Computed values

formula	symmetry	functional	result	measured
Sr4TeS3	Pm-3m	r2SCAN meta-GGA	ΔH_f -2.3 eV/atom	-
B4Nb3	Immm, No. 71	DFT (PBEsol)	bulk resistivity at room temperature 9 μΩ-cm	resistivity = 34 μΩ cm (298 K)